Simulation summary

- orthorhombic LuAuOSe [No. 67]: MACE-MPA-0 (machine-learned potential) formation energy -1.92 eV per atom
- monoclinic strontium calcium cobalt silicide (Sr₂CaCo₃Si₆) [No. 12]: optB86b-vdW (remark: doubtful: it includes the strain energy of another functional's geometry) formation energy -0.50 eV per atom
- In2GaAl2Sb5 [I-4m2]: r²SCAN formation energy -0.24 eV per atom
- monoclinic Rb₃Cr₃Te₅S [No. 8]: PET-OMat-S (machine-learned potential) formation energy -0.58 eV per atom
- NaAlTe2 [P-4m2]: r²SCAN formation energy -0.78 eV per atom
- LaCuAl5 [P4/mmm]: DFT-LDA formation energy -0.24 eV per atom
- rhombohedral RbMgN₃O₆ [No. 146]: PBEsol+D3 formation energy -1.19 eV per atom
- monoclinic TiGe₃Te₈ [No. 3]: optB86b-vdW (remark: doubtful: it includes the strain energy of another functional's geometry) formation energy -0.10 eV per atom
- rhombohedral Co-Pt-Al compound Co₃PtAl₄ [No. 146]: r²SCAN formation energy -0.55 eV per atom
- HfTi3Ta4Ge4 [I4mm]: DFT-LDA (remark: doubtful: it includes the strain energy of another functional's geometry) formation energy -0.50 eV per atom
- rhombohedral vanadium gold carbide (V₂AuC) [No. 160]: SOGGA (remark: doubtful: it includes the strain energy of another functional's geometry) formation energy -0.43 eV per atom
- trigonal hafnium tin carbide (HfSn₂C₃) [No. 156]: GGA-PBEsol formation energy 0.44 eV per atom
- Co2AlGe2 [P-3m1]: r²SCAN formation energy -0.19 eV per atom
- orthorhombic yttrium tungsten oxide (YWO₄) [No. 65]: LAK (remark: doubtful: it includes the strain energy of another functional's geometry) formation energy -2.90 eV per atom
- orthorhombic B₂NP [No. 31]: GGA-PBEsol formation energy -0.42 eV per atom
- tetragonal Pd-Pt-Ag-Zn compound PdPtAgZn [No. 139]: GGA-PBEsol formation energy -0.32 eV per atom
- monoclinic SrAu₂GeS₂Se₂ [No. 5]: GGA-PBEsol formation energy -0.65 eV per atom
- cubic Ta-In compound Ta₇In [No. 225]: MS-B86bl formation energy 0.19 eV per atom
- rhombohedral Be₃Zn₂Se₂Te₃ [No. 160]: HSE formation energy -0.62 eV per atom
- orthorhombic Ta-Ni-Pt compound Ta₆Ni₃Pt [No. 38]: PET-OMat-S (machine-learned potential) formation energy -0.25 eV per atom
- hexagonal Mg-Sc-Cu compound Mg₃Sc₃Cu₂ [No. 189]: GGA-PBEsol formation energy -0.11 eV per atom
- tetragonal Ta-Cu-Al compound TaCu₂Al [No. 123]: GGA-PBEsol formation energy -0.03 eV per atom
- monoclinic hafnium molybdenum tin sulfide (HfMoSn₂S₈) [No. 12]: PET-OMat-S (machine-learned potential) formation energy -0.67 eV per atom
- rhombohedral Ca₃Zn₃Bi₂SbH₃ [No. 146]: r²SCAN formation energy -0.56 eV per atom